Calculated properties

| Formula | Space group | System | Method | Remark | Result |
|---|---|---|---|---|---|
| BaIr<sub>2</sub>Si<sub>2</sub> | No. 139 | - | DFT (r2SCAN) | - | computed band gap 0.00 eV |
| Zn2Si2PSb3 | C2 | - | LAK | doubtful: it includes the strain energy of another functional's geometry | E<sub>form</sub> -0.09 eV atom⁻¹ |
| H4SnNI3 | R3 | on the lattice of H4SnNBr3 | GAM | - | computed E<sub>g</sub> (direct) 1.443 eV |
| TiAu<sub>5</sub> | No. 65 | - | EAM (force field) | without LO-TO splitting | highest-frequency Γ mode without LO–TO splitting 189 1/cm |
| NaAgIn2S4 | I-4 | on the lattice of NaAgGa2S4 | DFT (r2SCAN) | without LO-TO splitting | highest-frequency Γ mode without LO–TO splitting 383 1/cm |
| MgLa<sub>2</sub> | No. 139 | - | WC | - | in-plane ρ<sub>0</sub> × λ (⊥ c) 10.22 10⁻¹⁶ Ω m²; c-axis resistivity–mean free path product 16.61 10⁻¹⁶ Ω m² |
| Ru<sub>2</sub>Pt | No. 139 | - | optB86b-vdW | - | volume 14.2 Å3/atom |
| Y<sub>2</sub>Cu<sub>2</sub>In | No. 71 | - | PET-OMat-S (machine-learned potential) | - | minimum optical phonon frequency ω<sub>min</sub> at the Γ point (imaginary modes negative) 95.08 1/cm |